Calculated properties

[r²SCAN+rVV10] otherwise Cl-covered Si(001)-2×1 with rebonded SB steps, reaction Br* + H* → HBr(g) (recombinative desorption) at two neighbouring rebonded atoms at a step's foot (Si-Br and Si-H), 4.73 nm² cell: ZPE correction to the reaction energy, with separated products as the final state = -0.09 eV